Simulation summary

Hf6NiSn2 [P-62m] by DFT (r2SCAN) -> zz component of the Ni electric-field-gradient tensor in its principal axis system 7.29 ×10²¹ V/m², asymmetry parameter η of the Ni EFG tensor 0.00, magnitude of the Ni quadrupole coupling constant 28.6 MHz, highest NQR transition frequency for Ni 14.3 MHz, zz component of the Sn electric-field-gradient tensor in its principal axis system 13.4 ×10²¹ V/m², asymmetry parameter η of the Sn EFG tensor 0.00